Simulation summary

r2SCAN+rVV10 with HSE06 band edges predicts that In_Cd in HgCd2Te2Se (No. 36) has a charge-state transition level (1+/0) referenced to the VBM of 1.00 eV and a charge-state transition level (1+/0) under the CBM of 0.01 eV.
r2SCAN with HSE06 band edges predicts that Ag vacancy in Ag2HgSiS4 (Pmn21) has a charge-state transition level (1+/0) referenced to the VBM of 0.05 eV, a charge-state transition level (1+/0) under the CBM of 1.61 eV, a charge-state transition level (0/1-) referenced to the VBM of 0.07 eV and a charge-state transition level (0/1-) under the CBM of 1.58 eV.
HSE predicts that Al_Si in C40 molybdenum disilicide has a charge-state transition level (0/1-) referenced to the VBM of 0.00 eV and a charge-state transition level (0/1-) under the CBM of 0.54 eV.
r2SCAN with HSE06 band edges predicts that N_Se in copper beryllium gallium selenide (CuBeGaSe3) (No. 8) (site at 0.18 0 0.41, multiplicity 2, Wyckoff letter a) has a charge-state transition level (0/1-) referenced to the VBM of 0.12 eV and a charge-state transition level (0/1-) under the CBM of 1.67 eV.
r2SCAN+rVV10 with HSE06 band edges gives S vacancy in Cs3Tb2DyS6 (C2/m) (site 4i at 0.23 0 0.68) (remark: further charges may be stable; 4f levels left out) a charge-state transition level (2+/1+) referenced to the VBM of 1.89 eV, a charge-state transition level (2+/1+) under the CBM of 1.10 eV, a charge-state transition level (1+/0) referenced to the VBM of 2.93 eV and a charge-state transition level (1+/0) under the CBM of 0.06 eV.
r2SCAN with HSE06 band edges predicts that Ca_i in calcium copper nitride (CaCuN) (No. 131) (remark: further charges may be stable) has a charge-state transition level (2+/1+) referenced to the VBM of 1.33 eV, a charge-state transition level (2+/1+) under the CBM of 0.06 eV, a charge-state transition level (1+/0) referenced to the VBM of 1.37 eV and a charge-state transition level (1+/0) under the CBM of 0.01 eV.
r²SCAN gives H_i-N_O in baddeleyite (zirconium dioxide) (remark: N_O–H_i(+5) may not be converged) a charge-state transition level (5+/2+) referenced to the VBM of 0.46 eV.
r2SCAN with HSE06 band edges predicts that V_O in orthorhombic yttrium orthoaluminate (Wyck. 4c, x/a = 0.48, y/b = 0.25, z/c = 0.58) (remark: further charges may be stable) has a charge-state transition level (2+/1+) referenced to the VBM of 3.48 eV, a charge-state transition level (2+/1+) under the CBM of 3.88 eV, a charge-state transition level (1+/0) referenced to the VBM of 4.21 eV, a charge-state transition level (1+/0) under the CBM of 3.15 eV, a charge-state transition level (0/1-) referenced to the VBM of 6.56 eV and a charge-state transition level (0/1-) under the CBM of 0.80 eV.